Simulation summary

| crystal | space group | case | functional | remark | result |
|---|---|---|---|---|---|
| O vacancy with added F near the interface of monoclinic HfO2(001) on amorphous SiO2 | - | located in the monoclinic-phase HfO2, 0.7 Å off interface #1 | TASK | one site in one model; shallow levels aren't counted; its rebonding leaves an atom further out short of a bond | favoured charge state with the Fermi level at the valence band edge of monoclinic HfO2 1 e; equilibrium charge state q for EF at the monoclinic HfO2 CBM -1 e |
| the reaction Cu(P(CH3)3)(acac)* → Cu(P(CH3)3)* + acac* on Al-terminated θ-CuAl2(001) precovered with 16.4 H per nm² | - | 1.83 nm² cell, acac: acetylacetonate | harmonic transition-state theory on optB88-vdW//rev-vdW-DF2 | the same calculation in rev-vdW-DF2 missed its lab check on clean surfaces' barriers; the surface itself rearranges; the layer rearranges into a higher form than its reference, and a lower one may exist; may include a further rebuilding of the surface; may be too fast, as any rise to the separated fragments isn't counted; further bonds break past the saddle | log10 of the probability of reaction per impinging gas molecule at 300 °C, provided the layer does not block it 0.0 |
| H at an O vacancy site in amorphous Sn Zn oxide with Sn and Zn in the atomic ratio 1:2 | - | charge state 0, H bonded to two Zn atoms (1.67 and 1.80 Å), closest O 2.68 Å away from H | r2SCAN | a learned potential made the glass | QTAIM charge of H -0.42 e |
| gaseous Sb(NEtMe)2(OH) | - | name: bis(ethylmethylamido)(hydroxo)antimony | B2GP-PLYP-D3(BJ)//ωB97X-D3(BJ) | not checked against measurements; the ion is at best metastable | adiabatic electron affinity Eea -0.10 eV; anion vertical electron detachment energy (VEDE) 1.19 eV |
| Si(001)/Si4O5N2 system | - | Si dangling bond (backed by three Si, a model of the Pb1 centre) with added CH3 near the interface, Si side of interface 2, d = 1.1 Å | r2SCAN | one site in one model; its depth differs with its charge; this method missed its lab check | carbon-hydrogen bond length, charge state 0 1.068 Å; harmonic C-H stretching-mode wavenumber (q = 0) 3324 cm-1; anharmonic ν̃(C–H) stretch, charge state 0 3216 cm-1; harmonic C–²H stretching frequency, charge state 0 2441 cm-1; anharmonic stretch wavenumber of the C-D bond, charge 0 2382 cm-1 |
| polar orthorhombic (Pca21) ZrO2 with Mg on 6.25% of the cation sites and Mo on 6.25% of the cation sites | - | unstressed, disorder represented by a single Zr28Mg2Mo2O64 quasirandom cell | r2SCAN+rVV10 | - | mean Bader charge on Mg atoms 1.77 e; mean Bader charge on Zr atoms 2.69 e; mean Bader charge on Mo atoms 2.85 e; mean Bader charge on O atoms -1.32 e |
| α-cristobalite SiO2(101) slab bearing 4.9 single silanols (≡Si-OH) per square nanometer of surface | - | band of the bend of OH bonded to Hf and Si (mixed with the wag of NH2 bonded to Hf and N; one mode per cell) at the reacting site after the step O-HfCl3* + N2H4 → O-HfCl2(NHNH2)* + HCl (earlier: HfCl4 binds at O-H and loses Cl as HCl), cell covering 1.6 square nanometres | rev-vdW-DF2 | such values missed their lab check in r2SCAN+rVV10; the product may have lower forms | harmonic wavenumber 1039 cm-1 |
| PbF2(s) | Fm-3m | etch reaction PbF2(s) + H(Me2amd)(g) → PbF(Me2amd)(g) + HF(g) (Me2amd = N,N'-dimethylacetamidinate) | ωB97M-V//r2SCAN+rVV10 | only r2SCAN+rVV10 has a lab check's verdict | overall reaction energy per atom removed 2.62 eV |
| anatase TiO2 | I41/amd | N on O's site next to N on O's site, charge +4, C2 symmetry | RPBE at r2SCAN's lattice | - | N–N bond length at the defect 1.120 Å |
| monoclinic zirconia | - | Ga_Zr–v_O complex, most stable configuration of each charge state | r2SCAN | the supercell may bias an open shell's anisotropy; not checked against measurements | linear strain dependence of the formation energy under in-plane biaxial tension on (001), defect charge +2, Fermi level pinned at the valence band edge 93 meV/%; rate of change of formation energy with axial tensile strain, stress applied along [100] only, charge +2, electron chemical potential at the valence band maximum 50 meV/% |
| transition state of the gas-phase ligand exchange Ni(acac)2 + SiH2I2 → Ni(acac)I + SiH2IOC(CH3)(CHC(CH3)(O)) | - | triplet path; acac: acetylacetonate | ωB97X-D3(BJ) | - | r(Ni–O) for the bond being broken 1.98 Å; Mayer bond order of the breaking Ni–O bond 0.73; r(Si–I) for the bond being broken 2.70 Å; Mayer bond order of the breaking Si–I bond 0.73; Ni-I distance (forming bond) 2.61 Å; Ni–I Mayer bond order (forming bond) 0.60 |
| Rh | Fm-3m | cleavage through a sheet of Se on Rh sites in the (111) plane, 4.0 Se per nm² or 1 per 4 primitive cells of the plane, neutral cell, cut between atomic planes 2.19 Å apart | r2SCAN | r2SCAN probably overstates the clean faces' magnetism | maximum local magnetic moment at a rigid opening of 2.2 Å 0.44 Bohr magnetons; largest local moment μ_max in the unrelaxed, widely separated halves 0.46 Bohr magnetons |
| Ta(110) (clean surface) | - | ordered monolayer of the thiol C6H5F9S (R-SH → RS* + ½ H2, R = 1H,1H,2H,2H-perfluorohexyl), 2.61 molecules per square nanometre, with 1 in the computational cell | rev-vdW-DF2 | this kind of calculation missed its lab check; such changes were mostly too negative | ΔWF upon coating -0.96 eV |
| hydroxylated (-111) surface of monoclinic HfO2 with 2.3 terminal OH/nm² and 2.3 bridging OH/nm² | - | band of the O-H stretch of OH bonded to Hf (one mode per cell) at the reacting site before the step O-H* + O-Hf(OH)3* → (O)2Hf(OH)2* + H2O (earlier: HfCl4 binds at O-H and loses Cl as HCl, then H2O replaces the grafted group's Cl with OH, releasing HCl (three times)), cell covering 1.3 square nanometres | rev-vdW-DF2 | - | mean internuclear distance r of the bonds taking part in the stretch 0.963 Å |
| ordered Hf0.5Zr0.5O2 | P-1 | point defect Pd_Zr, ordered phase of the alloy | HSE06 | - | nearest-neighbour Pd–O distance, charge state 0 1.93 Å; off-center displacement of Pd (charge state 0) 0.29 Å; nearest-neighbour Pd–O distance, charge state -1 1.96 Å; off-center displacement of Pd (charge state -1) 0.30 Å; nearest-neighbour Pd–O distance, charge state -2 1.96 Å; off-center displacement of Pd (charge state -2) 0.79 Å |
| Si0.5Ge0.5(100)-(2×1), with one H on each dimer atom, then modified (added O: 6.5 per nm²) | - | recoil ejection of SiO from the surface, kick along the outward normal to the group SiO as a whole with ligands that it shared with its neighbours, which has 1 Si-Ge, 2 Si-O and 1 O-Si bonds to the surface and whose Si lies 2.45 Å below the highest atom, 1.22 nm² cell at 0 K, one trajectory after a recoil of 17.73 eV | r2SCAN molecular dynamics | - | outward normal displacement Δz of SiO at 6.22 fs 0.53 Å; outward normal displacement Δz of SiO at 13.17 fs 1.05 Å; outward normal displacement Δz of SiO at 21.6 fs 1.56 Å; outward normal displacement Δz of SiO at 32.1 fs 2.06 Å; outward normal displacement Δz of SiO at 44.1 fs 2.50 Å; outward normal displacement Δz of SiO at 61.56 fs 3.03 Å |